## Ca5 Cu2 Ir2 O12 in P1
r2SCAN meta-GGA results
C11: 151 GPa
C12: 63.2 GPa
C13: 69.4 GPa
C22: 176 GPa
C23: 64.5 GPa
C33: 189 GPa